DFT results

At the r2SCAN+U level, the W2VAlO8 (111) surface (P2/c, No. 13) (top layer 2 O, then 2 O and 2 O, from the bulk band edges) shows an electron affinity χ of 4.14 eV. At the r2SCAN level, the Ti2CaSrO6 (100) surface (Pmc21, No. 26) (top layer O, then Ti, from the bulk band edges) shows an electron affinity χ of 4.00 eV.